Relaxed structures from a DFT study of Ti on Hf's site next to interstitial H in HfZrO4 (Pc); polar orthorhombic phase, Hf and Zr in alternate (001) planes

They can include metastable forms, forms that only their symmetry keeps from distorting, and reference structures, such as a clean host or a free molecule. Many lattices were held, and may come from another functional. Learned potentials proposed many of the starting structures, and made any amorphous part.

A supercell with the defect (1 H, 23 Hf, 96 O, 1 Ti and 24 Zr atoms, charge -3, net moment 2 μB), relaxed in HSE06:
145
Lattice="-5.2731 -10.1022 5.0861 -5.25 5.0511 -10.1482 5.2808 -5.0511 -10.1641" pbc="T T T"
Zr -0.14 -1.149 -17.811
O -1.401 -4.878 -16.482
O -1.394 0.174 -16.478
O -0.694 -2.199 -15.931
Hf -2.443 -6.247 -15.236
Hf 0.242 -3.858 -15.188
Hf -2.422 -1.192 -15.223
O -3.77 -5.174 -13.969
O -1.144 -4.852 -13.952
O -3.801 -0.181 -13.959
O -1.172 0.186 -13.966
O -1.895 -7.215 -13.436
O -4.539 -2.857 -13.416
O 0.758 -2.847 -13.385
O -1.907 -2.173 -13.425
O -4.509 -7.946 -13.276
Zr -5.419 -6.23 -12.768
Zr -2.809 -8.904 -12.72
Zr -0.098 -6.2 -12.689
Zr -2.759 -3.857 -12.675
Zr -0.123 -1.169 -12.693
Zr -2.777 1.189 -12.679
Zr 2.623 -3.716 -12.525
O 3.798 -5.041 -11.465
O -4.046 -10.275 -11.414
O -1.379 -9.897 -11.442
O -4.022 -5.244 -11.425
O 1.211 -5.19 -11.384
O -1.403 -4.866 -11.403
O -4.029 -0.199 -11.402
O -1.399 0.177 -11.415
O -0.692 -7.227 -10.862
O -3.342 -2.864 -10.861
O -5.96 -2.204 -10.863
O -0.729 -2.197 -10.88
O -3.299 -7.939 -10.808
O -5.96 -7.241 -10.839
O 1.862 -2.829 -10.757
O -3.319 2.153 -10.84
Hf -2.449 -11.25 -10.226
Hf -5.07 -8.91 -10.152
Hf 0.195 -8.927 -10.168
Hf -2.443 -6.238 -10.151
Hf -5.082 -3.904 -10.158
Hf -2.444 -1.175 -10.153
Hf 2.812 -6.235 -10.138
Hf 0.161 -3.874 -10.13
Hf -5.07 1.166 -10.132
O -3.811 -10.281 -8.907
O -1.192 -9.917 -8.905
O 1.39 -5.27 -8.877
O -3.823 -5.238 -8.891
O -6.441 -4.888 -8.883
O -1.216 -4.879 -8.874
O 3.972 -4.878 -8.868
O -3.817 -0.202 -8.87
O -6.441 0.164 -8.875
O -1.193 0.179 -8.901
O -1.92 -12.299 -8.567
O 0.701 -7.93 -8.35
O -7.161 -2.189 -8.352
O -1.92 -2.186 -8.362
O -4.55 -7.931 -8.328
O 3.343 -7.263 -8.346
O -7.186 -7.229 -8.328
O -1.926 -7.229 -8.326
O -4.551 -2.884 -8.338
O 0.673 -2.917 -8.291
O -4.57 2.158 -8.339
Zr -0.188 -11.337 -7.65
Zr -2.781 -8.938 -7.609
Zr 2.482 -8.939 -7.61
Zr -5.415 -6.237 -7.598
Zr -0.157 -6.249 -7.601
Zr -8.087 -3.861 -7.569
Zr -2.782 -3.865 -7.606
Zr 2.469 -3.909 -7.613
Zr -5.41 -1.192 -7.593
Zr -0.143 -1.186 -7.626
Zr -2.791 1.197 -7.614
O -4.042 -10.257 -6.371
O 1.205 -10.304 -6.366
O -9.206 -5.328 -6.358
O -1.049 -12.585 -6.276
O -1.37 -9.941 -6.324
O -4.025 -5.23 -6.334
O 1.227 -5.238 -6.326
O -1.404 -4.871 -6.324
O -6.636 -4.844 -6.333
O -4.044 -0.172 -6.308
O -1.414 0.18 -6.341
O -8.617 -2.794 -5.867
O -3.336 -7.905 -5.795
O 1.905 -7.914 -5.8
O -0.712 -7.26 -5.774
O -5.979 -7.249 -5.798
O 1.927 -2.867 -5.765
O -3.342 -2.836 -5.799
O -5.969 -2.187 -5.784
O -0.708 -2.189 -5.797
O -3.361 2.217 -5.842
Hf 0.18 -8.97 -5.071
Hf -5.07 -8.947 -5.085
Hf -7.734 -6.204 -5.081
Hf -2.438 -6.232 -5.06
Hf -5.072 -3.866 -5.075
Hf 0.193 -3.853 -5.064
Ti 0.19 -14.01 -5.041
Hf -2.267 -11.332 -4.995
Hf -2.443 -1.147 -5.031
H -0.348 -11.469 -4.572
O -3.853 -10.314 -3.839
O -9.097 -5.31 -3.76
O -3.827 -5.207 -3.826
O -6.467 -4.866 -3.831
O -1.181 -4.863 -3.813
O -3.778 -0.145 -3.771
O -1.14 0.177 -3.812
O -1.302 -9.701 -3.748
O -4.56 -7.915 -3.306
O -7.192 -7.235 -3.271
O -4.554 -2.855 -3.274
O 0.706 -2.879 -3.25
O -1.912 -2.208 -3.293
O -1.995 -12.244 -3.157
O -1.964 -7.155 -3.226
Zr -5.426 -6.229 -2.556
Zr -2.817 -8.912 -2.546
Zr -0.16 -6.242 -2.534
Zr -2.776 -3.865 -2.532
Zr -0.141 -1.16 -2.496
O -4.05 -10.28 -1.275
O -4.051 -5.233 -1.274
O -1.415 -9.915 -1.245
O -1.419 -4.88 -1.249
O -5.986 -7.25 -0.793
O -3.355 -7.898 -0.737
O -3.368 -2.853 -0.738
O -0.724 -2.245 -0.699
Hf -2.436 -11.276 0.002
Hf -5.093 -8.924 -0.01
Hf -2.452 -6.246 0.01
O -3.827 -10.268 1.242
O -3.813 -5.206 1.233
O -4.527 -7.88 1.705
